According to GGA-PBE, ThCr2Si2-type Pd2SrSb2 (+0.75% biaxial strain in the (001) plane) has a density of states within about 0.2 eV of the Fermi level of 0.396 states/eV per atom, an energy relative to the unstrained cell of 0.853 meV/atom and a mean in-plane stress, positive in tension of 0.668 GPa.